With hybrid DFT (HSE06), we obtain for Rh₄NiPtAl₆ (space group C2/m) a bulk modulus of 205 GPa. With DFT-PBEsol, we obtain for Rb₂AuBi (space group Cmcm) a bulk modulus of 14 GPa. Calculations on ScSnIO₆ (space group P312) with MACE-MPA-0 (machine-learned potential) yield a bulk modulus of 146 GPa. Calculations on Ag₂TeI₆ (space group R3̄) with HSE06+D3 yield a bulk modulus of 11 GPa. Calculations on CoNi (space group Pmma) (at p = 20 GPa) with PET-OMat-S (machine-learned potential) yield a bulk modulus of 301 GPa. Calculations on C₆H₈N₃S₅Re (space group P1̄) with HSE06+D3(BJ) yield a bulk modulus of 13 GPa. Calculations on Ta₃Zn (space group Pm3̄n) with vdW-DF-cx yield a bulk modulus of 199 GPa. Calculations on BaPtIrSi₂ (space group I4̄m2) with MACE-MPA-0 (machine-learned potential) (remark: doubtful: it relaxed to a cell whose proportions differ from the given one's by over 8%) yield a bulk modulus of 64 GPa. With hybrid DFT (HSE06), we obtain for RhCo₂Ru₂Al₅ (space group P4/mmm) a bulk modulus of 211 GPa. Calculations on Ca₂CdO₃ (space group Immm) (in the unit cell of Ca₂MgO₃) with DFT (LDA) yield a bulk modulus of 188 GPa. With SevenNet-l3i5+D3(BJ) (machine-learned potential), we obtain for In₄GaYN₆ (space group P3) a bulk modulus of 134 GPa. With PET-MAD-S 1.6 (machine-learned potential), we obtain for RbCaSbCl₆ (space group P312) a bulk modulus of 13 GPa. With DFT (r2SCAN), we obtain for ordered Sn₀.₅Ge₀.₅Se (space group P4/mmm) a bulk modulus of 57 GPa. Calculations on NaBaP (space group F-43m) with DFT (LDA) yield a bulk modulus of 34 GPa. With hybrid DFT (HSE06), we obtain for ordered Ba₀.₂₅Ca₀.₇₅O (space group Pm3̄m) a bulk modulus of 100 GPa. Calculations on NaNCO (space group Cmcm) (on the lattice of AgNCO) with rVV10 yield a bulk modulus of 20 GPa. With SevenNet-0 (machine-learned potential), we obtain for TiNiCu₄Al₂ (space group Pmmm) (remark: doubtful: it relaxed to a cell whose proportions differ from the given one's by over 8%) a bulk modulus of 135 GPa. With DFT-PBEsol, we obtain for CoCu₃ (space group Cmmm) a bulk modulus of 180 GPa. With DFT (r2SCAN), we obtain for Cr2Pd2AgAu3 (space group Fmmm) a bulk modulus of 141 GPa. With DFT-PBEsol, we obtain for SrPtGa6 (space group P4/mmm) a bulk modulus of 77 GPa. Calculations on Sc3SbTe2 (space group C2/c) with PET-OMat-S (machine-learned potential) yield a bulk modulus of 61 GPa. With hybrid DFT (HSE06), we obtain for Na₂NiH₄ (space group I4/mmm) a bulk modulus of 39 GPa. With DFT-PBEsol, we obtain for SbGaN2 (space group P-3m1) a bulk modulus of 57 GPa. With PET-OMat-S (machine-learned potential), we obtain for Y2HfZrRh12 (space group I4/mmm) a bulk modulus of 171 GPa. Calculations on NaGaAs (space group C2/m) with DFT-PBEsol yield a bulk modulus of 36 GPa. Calculations on LuCuO₃ (space group Pm3̄m) (in the unit cell of LaCuO₃) with SevenNet-0 (machine-learned potential) yield a bulk modulus of 133 GPa. With DFT-PBEsol, we obtain for B₂PSb (space group I4̄2d) (in the unit cell of B₂PAs) a bulk modulus of 225 GPa. Calculations on Cu₄SnSb (space group P4mm) with SevenNet-l3i5 (machine-learned potential) yield a bulk modulus of 96 GPa. Calculations on Cd₂Mg₄S₅Se (space group P3m1) with PET-OMat-S (machine-learned potential) yield a bulk modulus of 52 GPa. Calculations on LiAgBa2Te2F2 (space group P-4m2) (on the lattice of LiAgPb2Te2F2) with DFT-PBEsol yield a bulk modulus of 71 GPa. With MACE-MPA-0 (machine-learned potential), we obtain for La₃Cd₂Sn₂ (space group Immm) a bulk modulus of 46 GPa. With PET-MAD-S 1.6+D3(BJ) (machine-learned potential), we obtain for AlB₄N₅ (space group I4̄m2) a bulk modulus of 320 GPa.